Task: estimate the PET-OMat-S (machine-learned potential) result for rhombohedral lead cadmium tin sulfide (Pb<sub>2</sub>CdSnS<sub>4</sub>) (R3m).
Answer: formation energy -0.50 eV/atom

Q: What does LDA give for La2Cu2Sn (Cmmm)?
A: The formation energy is -0.42 eV/atom.

Task: estimate the r²SCAN result for cubic Mg-La-Au-Ga compound MgLaAuGa (F-43m).
Answer: formation energy -0.63 eV/atom

Q: What does GGA-PBEsol give for tetragonal strontium zinc oxide (Sr<sub>4</sub>ZnO<sub>5</sub>) (I4/mmm)?
A: The formation energy is -2.42 eV/atom.